r2SCAN meta-GGA run on In2GaAs3 (space group Pm) finished: a-axis lattice constant = 7.307 angstrom, b-axis lattice constant = 4.213 angstrom, cell parameter along the c axis = 10.32 angstrom